First-principles data

Within DFT-PBEsol, Zn₂Ge₂P₃Sb (C2) is found to have a calculated min. direct gap of 0.631 eV.
Within DFT (LDA), Sr₂BaAs₂ (P3̄m1) is found to have a B0 of 28 GPa.
Within DFT (LDA), zinc-blende ZnS (F4̄3m) ([110]–[001] shear strain: +3%) is found to have a calculated min. direct gap of 1.811 eV. As measured, unstrained ZnS (sphalerite, F-43m) has a band gap of 3.54 eV (298 K).
AlNb₃C (Pm3̄m) was studied in OFR2, where its density of states within about 0.2 eV of the Fermi energy equals 1.314 states/eV per atom.
Within DFT-r2SCAN, Ba2MnTeO6 (Fm-3m) (remark: not the ground state) is found to have an enthalpy of formation of -2.32 eV/atom.
IrCrTe (Cmcm) was studied in DFT-PBEsol, where its density of states within about 0.2 eV of the Fermi energy equals 0.403 states/eV per atom.
Sc3FeO (Pm-3m) was studied in PBEsol+DMFT, where its maximum PM-phase persistent d-shell moment equals 1.821 Bohr magnetons, its maximum equal-time d-shell moment equals 2.384 Bohr magnetons and its ratio of the quasiparticle effective mass to the band mass equals 3.398.
Within DFT-HSE06, Pd₃Si₂ (P3̄m1) (remark: doubtful: it includes the strain energy of another functional's geometry) is found to have an enthalpy of formation of -0.59 eV/atom.
Within DFT-HSE06, MnNaSb (P4/nmm) (uniaxial [100] strain of -1.5%, laterally clamped) is found to have a highest phonon frequency at q = 0 for the cell used in the calculation of 207.6 cm-1, a largest atomic spin magnetic moment of 4.582 Bohr magnetons, a strain energy of 1.132 meV atom⁻¹ and an axial stress under uniaxial loading (tensile positive) of -0.942 GPa. In the lab, unstrained MnNaSb (PbFCl type, P4/nmm) shows an ordered moment of 4.08 μB (for Mn, extrapolated to 0 K).
ZnNbTi (Imm2) (lattice fixed to that of TiNbAl) was studied in DFT-r2SCAN, where its density of states within about 0.2 eV of the Fermi energy equals 0.652 states/eV per atom, its mean Fermi velocity ⟨vF⟩ equals 3.469 10⁵ m/s, its Drude ħω_p (rms average over x, y and z) equals 3.712 eV and its directionally averaged resistivity–mean free path product equals 14.27 10⁻¹⁶ Ω m².
Within DFT-HSE06, YCuSi (P4/nmm) is found to have a B0 of 96 GPa.
Within SCAN, Y4MoAl3 (I4/mmm) is found to have a density of states within about 0.2 eV of the Fermi energy of 0.544 states/eV per atom.